First-principles data

[PBEsol on HSE06 geometries] monoclinic ZrO2 (P21/c), Ir_Zr, charge +1, spin 1, about C1 symmetry, nucleus: Zr with 7 O at 2.02 to 2.37 Å, 3.43 Å from the atom with the most spin (remark: hardly checked against measurements for such a metal; the ground state is unsure; the isotropic part is numerically unsure by about 3 MHz; the isotropic part lacks core polarization): isotropic ⁹¹Zr hyperfine coupling a = -6.03 MHz